Computed values

Formula & Space group & Method & Result \\
\hline
tetragonal AlMo$_{2}$Si$_{3}$ & P4mm & r²SCAN & unscreened free-carrier plasma energy ħω_p 3.18 eV; smallest principal value of unscreened ħω_p 2.09 eV; position of the lowest plasmon resonance 21.02 eV; solar energy absorption of an opaque layer 57 %; daylight transmission at 10 nm thickness 31 %; spectral width of the indefinite-permittivity range 0.00 eV \\
cubic ordered YTe$_{0.25}$Se$_{0.75}$ & Pm$\bar{3}$m & r²SCAN+rVV10 & unscreened free-carrier plasma energy ħω_p 6.02 eV; position of the lowest plasmon resonance 2.67 eV; extent of the optically clear region above the plasmon energy 0.00 eV; localized surface plasmon resonance quality factor −ε$_{1}$/ε$_{2}$ at 633 nm 2.2; solar energy absorption of an opaque layer 32 %; daylight transmission at 10 nm thickness 77 % \\
ScSn2 & Cmmm & r²SCAN & unscreened free-carrier plasma energy ħω_p 4.52 eV; smallest principal value of unscreened ħω_p 4.06 eV; position of the lowest plasmon resonance 14.28 eV; localized surface plasmon resonance quality factor −ε$_{1}$/ε$_{2}$ at 633 nm 0.07; solar energy absorption of an opaque layer 37 %; daylight transmission at 10 nm thickness 17 % \\
tetragonal CuFeTi$_{4}$ & P4/mmm & r²SCAN & unscreened free-carrier plasma energy ħω_p 3.61 eV; smallest principal value of unscreened ħω_p 2.39 eV; position of the lowest plasmon resonance 11.49 eV; solar energy absorption of an opaque layer 41 %; daylight transmission at 10 nm thickness 15 %; spectral width of the indefinite-permittivity range 0.00 eV \\